Calculated properties

compound; case; method; remark; energy of co-adsorption of both molecules prior to reaction (exothermic negative) [eV]
a-SiO2 with Si-CH3 species at an areal density of 4.1 nm⁻²; etch step (*O)2Si(CH3)2 + HF(g) + H2O(g) → (*O)2SiF(CH3) + CH4(g) + H2O(g) (HF replacing CH3, with H2O as the proton's relay), at the Si atom initially bonded to two O (1.64, 1.65 Å) and two C (1.84, 1.85 Å), 1.85 Å bond cleaved, 1.45 nm² surface cell; HSE06-D3(BJ)//r²SCAN+rVV10 with a CCSD(T) cluster correction; "not checked against measurements; one patch of a glass that a learned potential made; one site of one small amorphous model"; -0.99